DFT results

HoSI in Pmmn by r²SCAN+rVV10 (remark: 4f levels left out) -> slope of E_g versus pressure -169 meV/GPa, calculated band-gap deformation potential dE_g/d ln V 2.62 eV, calculated V(∂E_g^dir/∂V) 2.62 eV, incompressibility K 15.5 GPa
RaRhF6 in R-3m by r2SCAN -> density 5.99 g/cc